At the r2SCAN meta-GGA level, an In atom (with a share of the trapped electrons; neighbours O at 2.14, 2.16, 2.24 and 2.30 Å; nearest metal In at 2.91 Å; 1.85 Å from the defect) at an O vacancy with one H 3.4 Å away (charge -1; as H on metal; the missing O was bonded to 2 In, 1 Ga and 1 Zn; the metals nearest to the vacant site are In at 1.9 Å, In at 1.9 Å, In at 2.5 Å, Zn at 2.5 Å and Ga at 3.3 Å) in amorphous In-Ga-Zn-O (In:Ga:Zn = 3:1:1) (remark: not checked against measurements; a learned potential made the glass; metals trap two of the electrons, and in HSE06 such forms are almost never as stable as charge +1; without the cell's charged background, about 0.2 eV higher per unit of positive charge; with the core hole its sign may differ) shows an initial-state In 1s binding-energy shift (relative to its element's mean in the defect-free film) of 0.30 eV and an initial-state In 1s binding-energy shift (relative to the same atom without the defect) of 0.25 eV.

At the r2SCAN meta-GGA level, an In atom (bonded to 7 O; to 6 O without the defect; 2.40 Å from the defect) at an O vacancy (charge +2; the missing O was bonded to 3 In and 1 Ga; nearest metals In at 2.4 Å, In at 2.4 Å, In at 2.5 Å, Ga at 2.6 Å and Ga at 2.6 Å) in amorphous In-Ga-Zn-O (In:Ga:Zn = 2:3:1) (remark: not checked against measurements; a learned potential made the glass; includes a lasting rearrangement of the glass; without the cell's charged background, about 0.2 eV higher per unit of positive charge; with the core hole its sign may differ) shows an initial-state In 1s binding-energy shift (relative to its element's mean in the defect-free film) of 0.32 eV and an initial-state In 1s binding-energy shift (relative to the same atom without the defect) of 0.21 eV.